DFT results

* chalcopyrite BeGeN2: G0W0 from r2SCAN (with r2SCAN's spin-orbit coupling added) calculated least direct gap by G0W0 with spin-orbit coupling 5.06 eV, calculated excess of the least direct gap over the band gap by G0W0 with spin-orbit coupling 0.06 eV
* Cd2GeTe4 (I-4): G0W0 from r2SCAN (with r2SCAN's spin-orbit coupling added) calculated least direct gap by G0W0 with spin-orbit coupling 1.22 eV, calculated excess of the least direct gap over the band gap by G0W0 with spin-orbit coupling 0.00 eV